Simulation summary

- WRuO4 (space group P-6m2): DFT (PBE) (remark: doubtful: it includes the strain energy of another functional's geometry) formation enthalpy -1.12 eV atom⁻¹
- trigonal HfTiSSe3 (space group P3m1, trigonal): vdW-DF2 (remark: doubtful: it includes the strain energy of another functional's geometry) formation enthalpy -1.34 eV atom⁻¹